r2SCAN+rVV10 predicts that a surface W atom (bonded to H and 10 W; level with the adsorbate-free surface's top heavy atom; one of 2 alike) beside the adsorbed product of the step C5H5* → C5H4* + H* (earlier: Cp is adsorbed alone) on clean (110) surface of tungsten (adsorbed at an areal density of 0.88/nm²) (remark: the product may have lower forms) has a d(W–H) of 1.90 Å, a shortest W–W bond length of 2.67 Å and an upper end of the W–W bond-length range of 3.19 Å.